Compound  Symmetry  Case  Functional  Remark  Result
the reaction Mo(Cp)* → Mo(cyclo[CCHCHCHCH])* + H* on Mo(110)  -  -  RPBE//rev-vdW-DF2  this method puts whole depositions too far uphill  reaction energy for separately adsorbed reactants and products -0.27 eV
bare (100) face of copper  -  reaction SiMe3(NMe2) → SiMe3* + NMe2* (SiMe3(NMe2) = (dimethylamino)trimethylsilane), lateral cell area: 1.01 nm²  r2SCAN+rVV10  -  d_TS(Si–N) of the bond cleaved in the reaction 2.33 angstrom; lower bound on ν_imag of the transition state 189 cm^-1
bare, unpassivated (001) surface of the C54 polymorph of TiSi2  -  surface Ti atom (bonded to 8 Si, and to Cl of the adsorbate; level with the adsorbate-free surface's top heavy atom) beside intact adsorbed SiMe3Cl, at a coverage of 0.64/nm²  r2SCAN ΔSCF on r2SCAN+rVV10 geometries  its lab check passed, but had no case like this; the thin slab distorts; the surface is metastable, as it has a lower form; at best metastable, as a reacted form is lower  Ti 2p3/2 core-level shift with respect to the substrate line 0.56 eV; Ti 2p3/2 core-level shift excluding final-state screening, relative to the same line of the substrate 0.94 eV; final-state contribution to the Ti 2p3/2 core-level shift relative to the substrate peak -0.38 eV
wurtzite-structure GaN containing 8.33 at.% zinc and 4.17 at.% tantalum relative to total cations  -  stress-free, Ga42Zn4Ta2N48 SQS supercell, one configuration, monodomain  r²SCAN  the same calculation in r2SCAN+rVV10 missed its lab check  piezoelectric coefficient d33 2.9 pm/V; piezoelectric coefficient d31 -1.4 pm/V; piezoelectric coefficient d15 -2.9 pm/V; piezoelectric strain coefficient d33,f of a laterally clamped film, along c 2.16 pm/V
Si dangling bond with two Si and one O back bonds near the Si(001)/SiO2 interface  -  1.2 Å into the Si from interface 1, total charge 0, reaction: Si-H → bare Si + H in a nearby bond  RPBE  one path at one site in one model; the same calculation in HSE06 missed its lab check  E_a,fwd 2.68 eV; reverse energy barrier 0.45 eV; ΔE_rxn 2.23 eV
a free-standing (100) film of 6 cation layers cut from antipolar orthorhombic (Pbca) Hf0.5Zr0.5O2  -  indexed on a 10.0 × 5.2 × 5.1 Å cell, Hf and Zr in alternate planes, bare  one-shot HSE06 on r2SCAN+rVV10 orbitals and geometries  not checked against measurements; the k-mesh can miss a band edge  E_vac − E_CBM(bulk) averaged over both faces 2.89 eV
the 180° domain wall on (110) in tetragonal PbTiO3  -  held at its room-temperature lattice  r2SCAN+rVV10  not checked against measurements  calculated bandgap energy (of a single domain, on the supercell's k-mesh) 2.03 eV; calculated bandgap energy (with the walls, on the supercell's k-mesh) 2.05 eV; valence-band edge shift with respect to the single domain -0.04 eV; conduction band minimum relative to that of a single domain -0.02 eV
monoclinic ordered Ga0.125Al0.875N  Cm  interstitial Co, ordered alloy  G₀W₀@r2SCAN + r2SCAN relaxation energies  a lower state may be missing; less sure for a partly filled d or f shell; the host's gap may be too narrow; not converged with the cell's size; not checked against measurements  (0/-) acceptor level above the valence band 4.67 eV
amorphous In-Ga mixed oxide with a molar In-to-Ga ratio of 3:1  -  O atom (bonded to 4 In and 1 Ga; 2.63 Å from the defect) at interstitial H (charge -1; as H on metal; nearest metals Ga at 1.7 Å, In at 1.7 Å, Ga at 2.6 Å, In at 2.9 Å and In at 3.4 Å)  r²SCAN  not checked against measurements; a learned potential made the glass; usually not the lowest form at this charge; includes a lasting rearrangement of the glass; without the cell's charged background, about 0.2 eV higher per unit of positive charge; with the core hole its sign may differ  initial-state O 1s core-level binding energy shift relative to the O average in the defect-free film 0.17 eV; change in the atom's initial-state O 1s binding energy on introducing the defect 0.12 eV
gas-phase dissociative electron attachment e⁻ + SiMe(NCO) → SiMe + NCO⁻  -  -  PBE0-D3(BJ)//ωB97X-D3(BJ)  not checked against measurements  0 K thermochemical limit for the reaction 1.34 eV
hydrogenated amorphous SiC with 42 atomic percent hydrogen (simulated as Si40C44H60)  -  one HF molecule, most favorable site in one cell, center to nearest glass atom 2.5 Å before insertion, shortest contact after insertion 1.87 Å for H–C, no thermal motion  r2SCAN+rVV10  the glass is a bond-switching model  sum of the net Bader charges of the molecule's atoms -0.08 e; bond length r of the molecule 0.959 angstrom; largest single-atom displacement of the glass network 0.13 angstrom; energy cost of deforming the glass 0.06 eV
acid dissociation [Ge(OH)2(H2O)] ⇌ [Ge(OH)3]⁻ + H⁺ in water  -  -  r2SCAN-D4/SMD//B3LYP-D4 with no outer waters and a literature proton hydration energy  the same calculation in ωB97M-V/SMD missed its lab check; the method's mean absolute error on like measurements is 4.0 log units  −log K_a at 25 °C 5.9
a (001) superlattice of rutile TiO2 and ZrO2  -  1 and 1 cation planes in turn, stress-free, space group Cmc21, the ideal rutile cell's axes a ≤ b  GGA-PBEsol  not checked against measurements; undoped rutile TiO2 comes out much too soft  average a-axis polar displacement of titanium atoms 0.000 angstrom; site-averaged Ti polar displacement δ_b 0.000 angstrom; polar displacement parallel to c averaged over titanium sites 0.239 angstrom
clean surface of amorphous InGaZnO4  -  etch step HCl(g) → Cl (on 2 Zn) + H (on 1 O) (HCl splitting its H-Cl bond, starting over In and O), lateral cell area of 1.16 nm²  HSE06-D3(BJ)//r2SCAN+rVV10  not checked against measurements; one patch of a glass that a learned potential made  reaction energy ΔE_r from the isolated reactants to the product -2.63 eV
otherwise bare Ge(001)-(2×1)  -  reaction SiH2CH3* → SiH2* + CH3* (decomposition of an adsorbed fragment; the group's CH3 moves to a surface Ge atom that is two bonds from its site, and its Si atom bonds to a surface Ge atom that is two bonds from its site) at the two atoms of one dimer (Ge-SiH2CH3 and Ge-H), 2.56 nm² slab cell  r2SCAN+rVV10  not checked against measurements; a state with two lone dangling bonds may have a lower, spin-polarized form  reaction energy (negative = exothermic) 0.23 eV
silicon (space group Fd-3m) substitutionally doped with antimony to 3.9×10²⁰ atoms/cm³ (0.781 atomic percent)  -  periodically repeated neutral dopants, lattice constants fixed at the undoped r2SCAN values  r²SCAN  -  direction-averaged linear strain of the lattice at zero stress 0.122 %; fractional lattice constant change divided by dopant number density 3.16 Å³
ZrO2, tetragonal, S.G. P42/nmc, cation sites 3.12% Lu and 3.12% Ta  -  zero external stress, random alloy modelled by one Zr30LuTaO64 SQS  LDA  not checked against measurements  calculated bandgap energy (counting any defect levels) 3.68 eV
atomic hydrogen incorporated interstitially just below the (111)-oriented Pt surface  -  H: 2.1 at./nm², strongest-binding site 2.15–4.3 Å deep  rev-vdW-DF2  -  H vib. freq. (fixed host, min. of 3 modes) 600 cm^-1; middle of the three vibrational frequencies of H (host atoms fixed) 839 cm^-1; vibrational wavenumber of H in the frozen host (highest of its three modes) 872 cm^-1
cubic Mo3Si (trimolybdenum silicide)  Pm-3n  -  PBEsol on rescaled r2SCAN geometries  not checked against measurements  bulk Sharvin conductance per unit area in the [001] direction at room temperature 0.810 ×10¹⁵ S/m²
a free-standing (010) film of 2 cation layers cut from monoclinic (P21/c) ZrO2  -  bare  r2SCAN on r2SCAN+rVV10 geometries  not checked against measurements; it may have no barrier to the lower form; only metastable  E_surf (mean of both faces) 2.10 J/m^2; ΔE vs. bulk monoclinic (P21/c) 1753.3 meV per cation; absolute electrostatic potential energy difference between the vacuum regions on either side of the slab 0.04 eV
amorphous HfO2 surface bearing 6.7 OH groups per nm²  -  reaction O-[C4H12NSi]* + MoCl5 → O-MoCl4* + [C4H12NSi]Cl at a full inhibitor layer of bis(dimethylamino)dimethylsilane (bound by SiMe2(NMe2)2 + H* → SiC4H12N* + C2H7N; 1.7 per nm²), lateral cell area: 1.19 nm²  r2SCAN+rVV10  not checked against measurements; one patch of a glass that a learned potential made; other bonds change too  reaction energy from the separated reactants to the adsorbed products -1.22 eV; reaction energy to the fully separated products, referenced to the separated reactants -0.47 eV
amorphous Si3N4 with 4.3 NH2 and 4.3 NH per nm²  -  reaction N-H* + Ru(tmm)(CO)3 → N-Ru(CO)3(tmm·H)* (Ru(tmm)(CO)3 = tricarbonyl(trimethylenemethane)ruthenium) at a full inhibitor layer of acetylacetone (enol) (bound by Hacac + NH2* → C5H7O2* + NH3; 3.4 per nm²), less one molecule per cell,, 1.16 nm² cell  ωB97M-V//r2SCAN+rVV10  not checked against measurements; its edge-sharing tetrahedra may be unusually reactive; one patch of a glass that a learned potential made; other bonds change too; the slab has a lower form  reaction energy from the separated reactants to the adsorbed products 0.91 eV
the aqueous oxidation of the Si-Si bond of SiH(SiH3)F-SiH3 (a cluster model of silicon) by H2O2  -  3 further explicit waters, etchant at 1 mol/L, multistep oxidation  ωB97M-V/SMD//B3LYP-D4  this method missed its lab check; the change with temperature is unreliable  maximum Gibbs energy rise from the reactants or any minimum to a later transition state at 80 °C 84.5 kJ/mol; log10 of the pseudo-first-order Eyring rate constant per bond in s⁻¹ at 80 °C and 1 mol/L etchant 0.4
hexagonal ZrB2 (zirconium diboride)  P6/mmm  B-site Cu  r²SCAN  -  Cu Bader charge -0.83 e; Cu site moment, m(Cu) 0.0 Bohr magnetons; V_rel 9.0 Å³; shortest copper-boron distance 1.97 angstrom
Ru(0001) surface with a 1/4 ML p(2×2) oxygen adlayer in hcp hollow sites  -  Cl atom (bonded to Mo, and to Ru of the surface; one of 2 alike) of intact adsorbed MoCl5, at a coverage of 0.99/nm²  r2SCAN ΔSCF on r2SCAN+rVV10 geometries  its lab check passed, but had no case like this; at best metastable, as a reacted form is lower  Cl 2p3/2 core-electron binding energy (CEBE) from E_F on a scale anchored to one measured line 198.06 eV
zinc-blende boron nitride  -  interstitial Si, charge state q = 0  PBEsol (partly with r2SCAN force constants) + T-matrix  not checked against measurements; from a small supercell, whose images affect the defect strongly  frequency of resonant phonon scattering 5.1 THz
wurtzite ZnO with a Mg cation site fraction of 25% and every dopant column along c fully occupied  -  unstrained Zn36Mg12O48 supercell  r2SCAN+rVV10  -  mean Bader net atomic charge on zinc 1.28 e; mean Bader net atomic charge on magnesium 1.74 e; mean Bader net atomic charge on oxygen -1.39 e
reaction Ru(tmm)(CO)3(g) + SiH3N(CH3)2(g) → RuSi(s) + CH3NCH2(g) + 4/3 CH3CCH(g) + 3 CO(g) + 7/3 H2(g)  -  tmm: trimethylenemethane  ωB97M-V with measured sublimation enthalpies and rev-vdW-DF2's formation energy of the solid  this method missed its lab check  ΔH_298K for the reaction 2.78 eV
anatase TiO2 co-doped with 1 N and 1 F on O sites per 8 formula units  -  lowest arrangement found, stress-free, space group Cmm2, the ideal anatase cell's axes a ≤ b  LDA  the same calculation in PBEsol on the r2SCAN+rVV10 structure missed its lab check  clamped-ion permittivity ε_∞,a 6.82; bb component of the electronic dielectric tensor 6.92; high-frequency dielectric constant along c 6.33
alpha-quartz silica  P3221  missing Si atom neighboring interstitial H, charge 0, spin 1/2, about C1 symmetry, nucleus: O with 1 O at 1.33 Å and 1 Si at 1.71 Å, part of the defect, 1.33 Å from the atom with the most spin  r2SCAN on HSE06 geometries  -  e²qQ/h for ¹⁷O -12.8 MHz; Voronoi spin population of the atom 0.271 electrons
gaseous LaCl3(OMe2)  -  name: trichloro(dimethyl ether)lanthanum  binary-encounter-Bethe (BEB) theory on Hartree-Fock orbitals with an ωB97M-V threshold  not checked against measurements; Hartree-Fock's electronic state may differ from DFT's  total ionisation cross section σ_ion for 12 eV electrons 0.525 Å²; total ionisation cross section σ_ion for 15 eV electrons 3.38 Å²; total ionisation cross section σ_ion for 20 eV electrons 8.11 Å²; total ionisation cross section σ_ion for 30 eV electrons 14.5 Å²; total ionisation cross section σ_ion for 50 eV electrons 20.1 Å²; total ionisation cross section σ_ion for 70 eV electrons 21.2 Å²
second intermediate in the aqueous cleavage of the Si-O bond of Si(OSiH3)F2-OSiH3 (a cluster model of SiO2) by water (helped by H3PO4)  -  3 further explicit waters, etchant at 1 mol/L, associative path; at this point: adduct  ωB97M-V/SMD//B3LYP-D4  -  Si-O Wiberg bond order (bond to the leaving group) 0.67; IAO atomic charge at the Si centre 1.94 e; partial charge on the leaving oxygen from intrinsic atomic orbital analysis -1.00 e